At the ωB97M-V/SMD//B3LYP-D4 with no outer waters level, aqueous [Y(SO4)2(H2O)7]⁻ (capped square antiprismatic, singlet, ligand bound by 2 sulfuryl O; ligand, in any protonation state: sulfate) shows a lowest Wiberg bond order from Y to the ligand's sulfuryl O of 0.30, a highest Wiberg bond order from Y to the ligand's sulfuryl O of 0.40, a lowest Wiberg index between yttrium and an aqua ligand of 0.24 and a maximum Y–OH₂ Wiberg bond index of 0.34.